First-principles data

Compound; Space group; Case; Functional; Remark; IP [eV]
Br1 Ge1 I1; P3m1, trigonal; two-dimensional structure, 2-layer; rev-vdW-DF2; doubtful; 5.77
silicon ditelluride; I-42d, tetragonal; (110) slab, 11.1 Å thick film; DFT (PBEsol); -; 5.46
Bi1 Ge2 S5 Sb1; P3m1, trigonal; two-dimensional structure, 2-layer; DFT-LDA; doubtful; 5.69
InGaSe2; R3m; sheet, 2 layers; PBE+D3; doubtful; 5.40